{"formula": "a single Ru adatom at a B step (with a triangular microfacet) of Au(111)", "xc": "DFT-PBEsol", "remark": "the same calculation in r2SCAN+rVV10 missed its lab check on barriers; the adatom is metastable, as it's lower once it enters or rearranges the surface", "upper-terrace diffusion barrier (hopping) [eV]": 0.114, "activation energy for adatom hopping along the foot of the step [eV]": 0.638, "step-edge crossing barrier for a downward hop, referenced to the adatom at the upper edge [eV]": 0.582, "Schwoebel barrier for hopping over the step edge (descent saddle less terrace saddle) [eV]": 0.362, "descent saddle-point energy for the exchange mechanism, relative to the upper-edge adsorption site [eV]": 0.030, "Ehrlich–Schwoebel barrier for exchange (step-descent saddle energy minus terrace saddle energy) [eV]": -0.191}
{"formula": "InP (110) surface, bare before adsorption, with 0.7 × 10¹⁴ O atoms/cm² adsorbed", "case": "1.47 nm² cell", "xc": "r²SCAN+rVV10", "remark": "from a provisional projection; this coverage is unstable against its neighbours, or a lower structure was missed", "pre-modification mean ICOHP of the back bonds to In that survive, at surface P that becomes bonded to 1 added O [eV]": -4.80, "mean ICOHP of the intact P–In back bonds after modification, for surface P bonded to 1 added O [eV]": -4.23}